the BC8 Sn(110) surface (11.2 Å film, hydrogen-capped) was studied in vdW-DF2, where its work function equals 4.7 eV.

A neutral scandium monovacancy (site 1 of 2) in Sc<sub>3</sub>Y<sub>2</sub>N<sub>5</sub> (R-3m) (30-atom cell, from the pure elements) was studied in PET-OMat-S (machine-learned potential), where its formation energy equals 9.2 eV.

Within PBEsol, the (11-20) surface of CoAuSi4 (R-3m) (5.9 Å film) is found to have an electronic density of states near the Fermi level (within about 0.2 eV) of 0.451 states/eV per atom.

the orthorhombic KCNS(010) surface (16.4 Å film) was studied in HSE06@PBE, where its computed energy band gap equals 5.3 eV.

Within PBEsol, substitutional phosphorus on the selenium site in a sheet of HfSe<sub>2</sub> (3.12% P) is found to have a work function of 5.5 eV.

the SnZnN<sub>2</sub>(100) surface (Pca2<sub>1</sub>) (5.9 Å film) was studied in PBE+D3(BJ), where its electron affinity χ equals 4.7 eV.

the B27 TiSi(001) surface (9.9 Å film) was studied in LDA, where its work function equals 4.3 eV.

A sheet of Ga<sub>4</sub>Te<sub>2</sub>SeS (Pm) (1 layer) was studied in HSE06@PBE, where its computed energy band gap equals 2.1 eV.

BiSb3SeTe5 (Cm) was studied in r2SCAN (remark: doubtful: it includes the strain energy of another functional's geometry), where its formation enthalpy equals -0.2 eV per atom.

CaCdSn4Cu2O8 (I4mm) was studied in PBE+D3(BJ), where its largest normal-mode wavenumber at the simulation cell's Brillouin-zone center equals 546.5 cm-1.

Within PET-MAD-S 1.6 (machine-learned potential), the TiZrSi<sub>4</sub>(110) surface (F222) (6.4 Å film) is found to have an E<sub>surf</sub> of 2.1 J/m².

Cd2AsP3 (C2) was studied in r2SCAN, where its formation enthalpy equals -0.2 eV per atom.

Within rev-vdW-DF2, CrPSe4 (C2/m) is found to have a lattice parameter along the a axis of 11.63 angstrom, a cell parameter along the b axis of 7.549 angstrom, a c-axis lattice parameter of 6.331 angstrom, a density of 4.767 g/cm³, an average nearest-neighbor distance ⟨d<sub>NN</sub>⟩ of 2.292 angstrom and a lattice parameter β (conventional cell) of 91.42 degrees.

Within r2SCAN+D3(BJ)-ATM, Sn4S5TeSe2 (Cm) is found to have an electronic density of states near the Fermi level (within about 0.4 eV) of 0.079 states/eV per atom.

Within PBE+D3(BJ), a substitutional antimony impurity in Se (P3<sub>1</sub>21) (3.7% Sb) is found to have a lattice parameter along the a axis of 4.088 angstrom, a c-axis lattice parameter of 5.116 angstrom, an average distance from the dopant site to its 2 nearest neighbors of 2.653 angstrom and a ΔV/V (per-atom volumes) of 1.331 %.

Within LDA, a neutral selenium monovacancy (site 1 of 4) in a sheet of SnGeBi<sub>4</sub>Se<sub>4</sub>Te<sub>4</sub> (28-atom cell) (remark: doubtful) is found to have a valence band maximum below the vacuum level of 5.1 eV.